Simulation summary

Within optB88-vdW, the I_S defect (next to 3 Re) in ReS4Sn (P-6m2) (1 in 16) is found to have a ΔE_sub of 1.29 eV.